Simulation summary

crystal & space group & theory & result \\
\hline
AgCuCl4 & C2/c & r²SCAN+U+rVV10 & nearest-neighbour bond length d(Cu–Cl) 2.26 Å; nearest-neighbour bond length d(Ag–Cl) 2.43 Å \\
Nb$_{4}$Rh$_{5}$Ir & P$\bar{1}$ & DFT (r2SCAN) & nearest-neighbour bond length d(Nb–Rh) 2.67 Å; nearest-neighbour bond length d(Nb–Ir) 2.70 Å \\
NiFe$_{2}$Br$_{8}$ & C2/m & r²SCAN+U+rVV10 & nearest-neighbour bond length d(Fe–Br) 2.29 Å; nearest-neighbour bond length d(Ni–Br) 2.56 Å \\
Cu$_{2}$FeAsO$_{6}$ & P1 & r²SCAN+U & nearest-neighbour bond length d(As–O) 1.80 Å; nearest-neighbour bond length d(Cu–O) 1.92 Å; nearest-neighbour bond length d(Fe–O) 1.93 Å \\
SrAu$_{5}$Ge$_{2}$ & Immm & DFT (r2SCAN) & nearest-neighbour bond length d(Au–Ge) 2.49 Å; nearest-neighbour bond length d(Sr–Ge) 3.41 Å \\
La6ZnAl3 & P21/m & DFT (r2SCAN) & La–La nearest-neighbor distance 3.13 Å; nearest-neighbour bond length d(La–Al) 3.17 Å; nearest-neighbour bond length d(La–Zn) 3.19 Å \\
Hf$_{3}$Zn$_{2}$Al & P4/mmm & DFT (r2SCAN) & nearest-neighbour bond length d(Hf–Zn) 2.86 Å; nearest-neighbour bond length d(Hf–Al) 2.94 Å \\
C7H12Cl3NO4S & P-1 & r²SCAN+rVV10 & nearest-neighbour bond length d(H–O) 1.02 Å; nearest-neighbour bond length d(H–N) 1.03 Å; nearest-neighbour bond length d(C–H) 1.09 Å; nearest-neighbour bond length d(C–O) 1.22 Å; C–C nearest-neighbor distance 1.52 Å; nearest-neighbour bond length d(C–Cl) 1.77 Å \\
Sc$_{4}$NiAu$_{2}$Zn & R$\bar{3}$m & DFT (r2SCAN) & nearest-neighbour bond length d(Sc–Ni) 2.74 Å; nearest-neighbour bond length d(Sc–Au) 2.81 Å; nearest-neighbour bond length d(Sc–Zn) 2.92 Å \\
PtSbAs & P21/c & DFT (r2SCAN) & nearest-neighbour bond length d(Pt–As) 2.52 Å; nearest-neighbour bond length d(Sb–As) 2.64 Å \\
Mg$_{3}$MnAu$_{4}$ & P4/mmm & DFT (r2SCAN) & nearest-neighbour bond length d(Mn–Au) 2.78 Å; nearest-neighbour bond length d(Mg–Au) 2.83 Å \\
Ba2MgGa3Ge4 & P-4m2 & DFT (r2SCAN) & nearest-neighbour bond length d(Ga–Ge) 2.58 Å; nearest-neighbour bond length d(Mg–Ge) 2.74 Å; nearest-neighbour bond length d(Ba–Ge) 3.44 Å \\
Nb3Mo3Si2 & R32 & DFT (r2SCAN) & nearest-neighbour bond length d(Nb–Mo) 2.49 Å; nearest-neighbour bond length d(Nb–Si) 2.78 Å \\
Sc$_{2}$Rh$_{3}$Ga$_{2}$ & C2/m & DFT (r2SCAN) & nearest-neighbour bond length d(Rh–Ga) 2.49 Å; nearest-neighbour bond length d(Sc–Rh) 2.69 Å \\
V$_{3}$NiRh$_{4}$ & Pmma & DFT (r2SCAN) & nearest-neighbour bond length d(V–Rh) 2.52 Å; nearest-neighbour bond length d(Ni–Rh) 2.58 Å \\
HfPdPtCu & I$\bar{4}$m2 & DFT (r2SCAN) & nearest-neighbour bond length d(Hf–Pd) 2.78 Å; nearest-neighbour bond length d(Hf–Pt) 2.78 Å; nearest-neighbour bond length d(Pd–Cu) 2.78 Å \\
Sc$_{3}$Rh$_{2}$ & P4/mmm & DFT (r2SCAN) & nearest-neighbour bond length d(Sc–Rh) 2.76 Å; Sc–Sc nearest-neighbor distance 3.19 Å \\
Ba$_{2}$RhPt$_{3}$Ga$_{4}$ & P$\bar{4}$m2 & DFT (r2SCAN) & nearest-neighbour bond length d(Pt–Ga) 2.54 Å; nearest-neighbour bond length d(Rh–Ga) 2.54 Å; nearest-neighbour bond length d(Ba–Ga) 3.40 Å \\
SrSn2Bi & P4/mmm & r²SCAN+rVV10 & Sn–Sn nearest-neighbor distance 3.40 Å; nearest-neighbour bond length d(Sr–Bi) 3.40 Å \\
TlPbFeF$_{6}$ & P3 & r²SCAN+U & nearest-neighbour bond length d(Fe–F) 1.93 Å; nearest-neighbour bond length d(Pb–F) 2.41 Å; nearest-neighbour bond length d(Tl–F) 2.73 Å \\
MoPd3Pt4 & I4/mmm & DFT (r2SCAN) & nearest-neighbour bond length d(Mo–Pt) 2.73 Å; nearest-neighbour bond length d(Pd–Pt) 2.73 Å; Pd–Pd nearest-neighbor distance 2.77 Å \\
Ti3Ir4Zn & Pmma & DFT (r2SCAN) & nearest-neighbour bond length d(Ti–Ir) 2.62 Å; nearest-neighbour bond length d(Ir–Zn) 2.67 Å \\
Zr$_{3}$Fe$_{8}$Sn & R3m & DFT (r2SCAN) & Fe–Fe nearest-neighbor distance 2.49 Å; nearest-neighbour bond length d(Zr–Fe) 2.90 Å; nearest-neighbour bond length d(Fe–Sn) 2.93 Å \\
LiPb$_{2}$B$_{5}$O$_{10}$ & P2$_{1}$/m & DFT (r2SCAN) & nearest-neighbour bond length d(B–O) 1.34 Å; nearest-neighbour bond length d(Li–O) 1.83 Å; nearest-neighbour bond length d(Pb–O) 2.31 Å \\
ZrInSn2 & P4/mmm & DFT (r2SCAN) & Sn–Sn nearest-neighbor distance 2.97 Å; nearest-neighbour bond length d(Zr–In) 3.09 Å \\
FeNiPt4 & Cmmm & DFT (r2SCAN) & nearest-neighbour bond length d(Fe–Pt) 2.61 Å; nearest-neighbour bond length d(Ni–Pt) 2.61 Å \\
Rb$_{3}$TlNp$_{2}$Se$_{6}$ & C2/m & r²SCAN+rVV10 & nearest-neighbour bond length d(Np–Se) 2.68 Å; nearest-neighbour bond length d(Tl–Se) 3.19 Å; nearest-neighbour bond length d(Rb–Se) 3.29 Å \\
Pd8AuBi2 & C2/m & DFT (r2SCAN) & nearest-neighbour bond length d(Pd–Bi) 2.72 Å; Pd–Pd nearest-neighbor distance 2.74 Å; nearest-neighbour bond length d(Pd–Au) 2.79 Å \\
Sr$_{6}$N$_{3}$ClF$_{2}$ & P$\bar{3}$m1 & DFT (r2SCAN) & nearest-neighbour bond length d(Sr–N) 2.58 Å; nearest-neighbour bond length d(Sr–F) 2.76 Å; nearest-neighbour bond length d(Sr–Cl) 3.11 Å \\
C$_{7}$H$_{5}$ClO$_{3}$ & P2$_{1}$/c & r²SCAN+rVV10 & nearest-neighbour bond length d(H–O) 0.99 Å; nearest-neighbour bond length d(C–H) 1.08 Å; nearest-neighbour bond length d(C–O) 1.25 Å; C–C nearest-neighbor distance 1.38 Å; nearest-neighbour bond length d(C–Cl) 1.73 Å \\
Pu$_{2}$PON & P3m1 & DFT (r2SCAN) & nearest-neighbour bond length d(Pu–N) 2.27 Å; nearest-neighbour bond length d(Pu–O) 2.29 Å; nearest-neighbour bond length d(Pu–P) 2.88 Å \\
Ba₂MnAlS₅ (barium manganese aluminum sulfide) & Cmc2₁ & r²SCAN+rVV10 & nearest-neighbour bond length d(Al–S) 2.20 Å; nearest-neighbour bond length d(Mn–S) 2.29 Å; nearest-neighbour bond length d(Ba–S) 3.07 Å \\